Simulation summary

| compound | space group | case | method | remark | result |
|---|---|---|---|---|---|
| IrBaP | P213, cubic | dilute Si impurity | DFT (r2SCAN) | it replaces P | dissolution enthalpy under solute-saturated conditions 0.32 eV; solute-induced volume change 4.2 Å³ per solute atom |
| TiAl3 | I4/mmm | dilute Si solute | DFT (r2SCAN) | it replaces Al | dissolution enthalpy under solute-saturated conditions 0.01 eV; solute-induced volume change -3.5 Å³ per solute atom |
| ε-SnCu3 | Pmmn, orthorhombic | dilute Si impurity | DFT (r2SCAN) | it replaces Sn | dissolution enthalpy under solute-saturated conditions 0.36 eV; solute-induced volume change -8.8 Å³ per solute atom |
| L12 InSc3 | - | dilute V impurity | DFT (r2SCAN) | it replaces Sc | dissolution enthalpy under solute-saturated conditions 0.58 eV; solute-induced volume change -9.1 Å³ per solute atom; magnetic moment m of the solute 2.7 μB |
| AlTi8C4 | I4/m, tetragonal | dilute Cu impurity | DFT (r2SCAN) | it replaces Al | dissolution enthalpy under solute-saturated conditions 0.69 eV; solute-induced volume change -2.5 Å³ per solute atom |
| Ti6O | P-31c, trigonal | dilute Cu impurity | DFT (r2SCAN) | it replaces Ti | dissolution enthalpy under solute-saturated conditions 1.37 eV; solute-induced volume change -3.4 Å³ per solute atom |
| orthorhombic Mo2C | - | dilute W impurity | DFT (r2SCAN) | it replaces Mo | dissolution enthalpy under solute-saturated conditions 0.12 eV; solute-induced volume change 0.0 Å³ per solute atom |
| filled skutterudite Ru4LaSb12 | - | dilute Cu impurity | DFT (r2SCAN) | it replaces Ru | dissolution enthalpy under solute-saturated conditions -0.38 eV; solute-induced volume change 1.7 Å³ per solute atom |
| orthorhombic PdSe2 | - | dilute Cu impurity | r2SCAN+rVV10 | it replaces Pd | dissolution enthalpy under solute-saturated conditions 0.29 eV; solute-induced volume change -1.8 Å³ per solute atom; magnetic moment m of the solute 0.2 μB |
| Hf3Ge2 | P4/mbm | dilute Ag solute | DFT (r2SCAN) | it replaces Hf | dissolution enthalpy under solute-saturated conditions 0.97 eV; solute-induced volume change -2.7 Å³ per solute atom |
| η-Mo3Fe3N | Fd-3m | dilute Sb solute | DFT (r2SCAN) | it replaces Fe | dissolution enthalpy under solute-saturated conditions 0.24 eV; solute-induced volume change 6.7 Å³ per solute atom |
| ordered TiGe0.125Si0.875 | P-1, triclinic | dilute Y impurity | DFT (r2SCAN) | it replaces Ti | dissolution enthalpy under solute-saturated conditions 1.83 eV; solute-induced volume change 13.2 Å³ per solute atom |
| θ-TaN | P-6m2 | dilute Ru solute | DFT (r2SCAN) | it replaces Ta | dissolution enthalpy under solute-saturated conditions 2.36 eV; solute-induced volume change -0.5 Å³ per solute atom |
| PrPdZn | P-62m | dilute Mn solute | DFT (r2SCAN) | it replaces Zn; 4f moments left out | dissolution enthalpy under solute-saturated conditions 0.16 eV; solute-induced volume change 3.0 Å³ per solute atom; magnetic moment m of the solute 4.2 μB |
| V8N | P42/mnm | dilute Ge solute | DFT (r2SCAN) | it replaces V | dissolution enthalpy under solute-saturated conditions 0.45 eV; solute-induced volume change 0.3 Å³ per solute atom |
| Rh3La4 | I-43d, cubic | dilute Cu impurity | DFT (r2SCAN) | it replaces Rh | dissolution enthalpy under solute-saturated conditions 0.03 eV; solute-induced volume change 3.7 Å³ per solute atom |